First-principles data

r2SCAN+D3(BJ) run on Sb2SeTe2, two-dimensional structure, two layers, parallel, Te over Sb (remark: doubtful) finished: IP = 5.42 eV
DFT (PBEsol) run on Ta4AsP3 (Cm, #8) (remark: doubtful: it includes the strain energy of another functional's geometry) finished: ΔEf = -0.91 eV atom⁻¹
PBE+D3(BJ) run on HfSe2, two-dimensional structure, two layers, turned 180°, Se over Hf finished: adhesion energy between the two layers = 0.389 J/m2
MACE-MPA-0+D3(BJ) (machine-learned potential) run on In3GaTe2SeS (P3m1), 1 + 1 superlattice finished: modulus of rigidity (Hill average) = 11.45 GPa, Hill-averaged Young's modulus = 29.78 GPa, single-crystal elastic constant C11 = 51.68 GPa, single-crystal elastic constant C12 = 17.66 GPa, single-crystal elastic constant C13 = 11.92 GPa, single-crystal elastic constant C33 = 40.10 GPa
DFT (PBEsol) run on SnGeSeTe (P4mm) finished: lattice parameter along the a axis = 4.187 angstrom, c-axis length = 6.151 angstrom, mass density = 6.128 g/cm^3, ⟨dNN⟩ = 2.771 angstrom, average Se nearest-neighbor distance = 2.567 angstrom
AM05 run on CrMoNi6 (P2_1/m, #11), 2 + 2 superlattice (remark: not the ground state; doubtful) finished: ΔEf = -0.08 eV atom⁻¹
SCAN run on Ta2MoWCN (Pm, #6), 1 + 1 superlattice (remark: doubtful: it includes the strain energy of another functional's geometry) finished: ΔEf = -0.41 eV atom⁻¹
PW91 run on AlGaAs2 (P3m1), 1 + 1 superlattice finished: computed band gap = 0.58 eV
optB86b-vdW run on Ti2CoRuPt2Cu2 (Pmmm, #47), 1 + 1 superlattice finished: total magnetic moment per atom = 0.00 μB per atom
PET-MAD-S 1.6 (machine-learned potential) run on InGaSbBi (P3m1, #156), 3 + 3 superlattice finished: bulk modulus K = 41 GPa
PBE+D3(BJ) run on SnSSe, sheet, two layers, turned 180°, Se over S (remark: doubtful) finished: electron affinity = 5.74 eV
DFT (PBE) run on PtS2, sheet, two layers, parallel, S over S finished: electron affinity = 4.70 eV
PBE0@PBE run on AlIn2GaN4 (Pm, #6), 2 + 2 superlattice finished: computed band gap = 2.45 eV
SevenNet-l3i5 (machine-learned potential) run on Sn2S2SeTe (Pm) (remark: doubtful: it relaxed to a cell whose proportions differ from the given one's by over 8%) finished: bulk modulus K = 17 GPa
DFT (PBEsol) run on HfVAl2Sb2 (F222, #22) finished: mass density = 7.918 g/cm^3, ⟨dNN⟩ = 2.761 angstrom, lattice parameter along the a axis = 5.286 angstrom, b-axis lattice constant = 9.018 angstrom, c-axis length = 9.272 angstrom, average distance d_avg from Hf to the 10 nearest atoms = 2.917 angstrom
SevenNet-l3i5 (machine-learned potential) run on FeMoCo3Pt3 (Pmm2, #25), 2 + 2 superlattice finished: volume = 13.3 Å^3/atom
HSE06@PBE run on GaSe, sheet finished: computed band gap = 2.85 eV
DFT (PBE) run on rock-salt ZrN finished: N(E) within ~0.4 eV of EF = 0.334 states/eV per atom
PET-OMat-S (machine-learned potential) run on Ba2Sr2TeSe3 (P4mm, #99), 2 + 2 superlattice finished: ΔEf = -1.94 eV atom⁻¹
LAK run on CuInO2 (P3m1, #156) finished: N(E) within ~0.4 eV of EF = 0.346 states/eV per atom
PBE+D3 run on Cs4LiAgBi2 (Amm2, #38), 2 + 2 superlattice (remark: doubtful: it includes the strain energy of another functional's geometry) finished: ΔEf = -0.38 eV atom⁻¹
r2SCAN+D3(BJ) run on InBiPBr, two-dimensional structure finished: computed band gap = 0.00 eV
optB86b-vdW run on MoTe2, two-dimensional structure, two layers, turned 180°, Te over a hollow finished: IP = 5.07 eV
DFT (PBE) run on Sc2In2AlGaN6 (Pmm2), 1 + 1 superlattice finished: average distance d_avg from Ga to the 6 nearest atoms = 2.199 angstrom